According to AMSET without the carriers' screening of phonons (r²SCAN's bands fitted to HSE06's, with spin-orbit coupling), AgScTe2 (R-3m) (temperature: 600, bands: hse06, carriers: electrons, doping: 19) has a thermoelectric power from AMSET for 10¹⁹ electrons/cm³ at 600 K of -458 μV K⁻¹.